{"formula": "substitutional Cl at the O site in amorphous InGaZnO4 quenched at 3 K/ps", "case": "on O site, pre-defect bond distances to Ga/Zn/In = 1.87/2.06/2.12 Å", "xc": "HISS", "remark": "a learned potential made the glass; not checked against measurements; one site in one model", "transition level below conduction band (+1/-1) [eV]": -0.41}